We ran HSE06 on interstitial O near the interface of amorphous SiO2 on amorphous InGaZnO4 (model 2) (1.1 Å into the amorphous InGaZnO4 from interface 2, bonded to 2 In + 1 Zn at charge +2, bonded to 2 In + 1 Zn at charge -2) (remark: one site in one model; the glass itself may hold the carrier; the defect moves or rebonds away from this site; not converged with the cell's size; this method missed its lab check) and found that its transition level above valence band of amorphous InGaZnO4 (0/-2) is 1.87 eV, its transition level below conduction band of amorphous InGaZnO4 (0/-2) is 0.75 eV, its transition level above valence band of amorphous SiO2 (0/-2) is 2.60 eV and its transition level below conduction band of amorphous SiO2 (0/-2) is 4.87 eV.